- Lu–Re pair (neutral atoms, isolated), lowest-energy electronic solution found, interaction potential in units of the bare nucleus–nucleus Coulomb energy: scalar-relativistic r²SCAN (remark: not checked against measurements) screening function φ(0.9 Å) 0.00511, screening function φ(1 Å) 0.00333